According to r2SCAN+rVV10, the etch step (*O)SiF3 + HF(g) + NH3(g) → *OH + NH3(g) + SiF4(g) (HF breaking the last Si-O back bond, with NH3 as the proton's relay; once the site has reacted with 1 HF) on α-quartz SiO2(0001) with 9.7 F per nm² (1.44 nm² cell) (remark: not checked against measurements) has a co-adsorption energy of the two reactant molecules (negative if bound) of -0.94 eV, an overall reaction energy (isolated reactants to isolated products) of -0.09 eV, an energy of reaction from infinitely separated reactants to surface-bound products prior to desorption of -1.42 eV and an energy cost of releasing both volatile products from the surface into the gas phase of 1.33 eV.